DFT results

MgGaSiN3 (Cc, #9) | r²SCAN | mean distance from the Mg site to its 4 nearest neighbours: 2.095 Å